DFT results

orthorhombic GaInAlPSb2 (C222_1, orthorhombic), (110)-oriented surface, 11.5 Å slab | DFT-LDA | theoretical band gap 0.70 eV
SnSiSTe3, isolated sheet | HSE03 | theoretical band gap 0.00 eV